Computed values

Task: estimate the DFT-r2SCAN result for the (110) surface of NbAuAl (space group I4mm) (8.4 Å film).
Answer: surface energy 1.59 J/m2

Q: What does DFT (LDA) give for a (001) slab of Ti2MoGe6 (space group C222) (d_slab = 6.7 Å)?
A: The surface energy is 1.88 J/m2.

Task: estimate the DFT-PBEsol result for the (100) surface of RhPd2Cu5 (space group I4/mmm) (5.7 Å film).
Answer: surface energy 1.94 J/m2

Q: What does DFT-r2SCAN give for a (100) slab of Li2RuSnO6 (space group Pnn2) (d_slab = 7.4 Å)?
A: The surface energy is 0.73 J/m2.

Q: What does DFT (LDA) give for a (001) slab of Ba8CuGa2 (space group C2/m) (d_slab = 15.0 Å) (remark: doubtful: it includes the strain energy of another functional's geometry)?
A: The surface energy is 0.84 J/m2.

Task: estimate the GAM result for the (11-20) surface of SrMgZn2Ge2 (space group P-3m1) (8.6 Å film) (remark: doubtful: it includes the strain energy of another functional's geometry).
Answer: surface energy 0.44 J/m2

Task: estimate the DFT-PBEsol result for a (110) slab of MnRu5Al4 (space group P4/mmm) (d_slab = 6.3 Å).
Answer: surface energy 2.59 J/m2

Task: estimate the DFT-PBEsol result for a (110) slab of Pb3SnSe4 (space group P4/mmm) (d_slab = 12.1 Å).
Answer: surface energy 0.17 J/m2

Task: estimate the DFT-PBEsol result for a (100) slab of LaTi2Ga4 (space group I4/mmm) (d_slab = 13.7 Å).
Answer: surface energy 1.52 J/m2

Task: estimate the BLYP result for a (001) slab of WSi2O6 (space group C2/c) (d_slab = 4.8 Å) (remark: doubtful: it includes the strain energy of another functional's geometry).
Answer: surface energy 0.91 J/m2

Q: What does DFT-PBEsol give for a (11-20) slab of MgHg3SeTe3 (space group R3m) (d_slab = 9.1 Å)?
A: The surface energy is 0.20 J/m2.

Q: What does DFT-r2SCAN give for a (10-10) slab of Nb2Co3Al (space group P6_3/mmc) (d_slab = 8.4 Å)?
A: The surface energy is 2.94 J/m2.

Q: What does DFT-PBEsol give for the (10-10) surface of La3BiSe2 (space group P-3m1) (11.4 Å film)?
A: The surface energy is 1.07 J/m2.

Task: estimate the DFT-HSE06 result for a (100) slab of W2Mo8Cr (space group C2/m) (d_slab = 7.6 Å) (remark: doubtful: it includes the strain energy of another functional's geometry).
Answer: surface energy 3.95 J/m2

Task: estimate the DFT-r2SCAN result for a (100) slab of BaSe2S (space group P-42_1m) (d_slab = 3.5 Å).
Answer: surface energy 0.48 J/m2

Q: What does DFT-PBEsol give for a (100) slab of PbClI (space group P4/nmm) (d_slab = 14.2 Å)?
A: The surface energy is 0.11 J/m2.